| Crystal | Space group | System | Theory | Mean linear thermal expansion from 300 K to 1600 K in dynamics under a universal potential [10⁻⁶/K] |
|---|---|---|---|---|
| Ir₂NbAl | P4/mmm, tetragonal | temperature: 1600 | PET-MAD, by classical dynamics | 8.6 |